Simulation summary

[RPBE ΔSCF on r2SCAN+rVV10 geometries] Ir(111)-(2×2) with 0.25 ML of O in fcc sites, Si atom (in ClHSi; bonded to H and Cl, and to O and Ir of the surface) of reacted SiH2Cl2 (split into ClHSi (on Ir and O), OH (with O from the slab, with no bond to the surface) and Cl (on Ir)), 0.98 nm⁻² coverage (remark: not checked against measurements; other products may be lower): ΔBE(Si 2p3/2) vs. Si bonded to 2 H and 2 Cl in SiH₂Cl₂(g) after adding Φ of the adsorbate-free surface = -2.81 eV
[DFT-HSE06] C in Fd3̄m, migration of the He interstitial, path: the lowest for long-range travel, charge 0: barrier height for migration = 2.33 eV
[CCSD(T)//PBE0-D3(BJ)] gas-phase reaction Ru(CO)4(NMe3) → Ru(CO)4 + NMe3: DH_298 (bond dissociation enthalpy) = 111.3 kJ/mol
[HSE06 on r2SCAN+rVV10 geometries] tetragonal (P42/nmc) Hf0.5Zr0.5O2 with La on 6.25% of the cation sites and compensating vacancies on 1.56% of the O sites, clamped to the polar phase's (111) plane at 0% biaxial strain, in its own lowest orientation, one quasi-random Hf15Zr15La2O63 cell (remark: not checked against measurements; the tetragonal cell is distorted, and is tetragonal only on average): shift of the highest occupied level from its position in the polar Pca2_1 film, using anion alignment = -0.06 eV, conduction band minimum relative to that of the polar Pca21 film (aligned at the anions) = 0.54 eV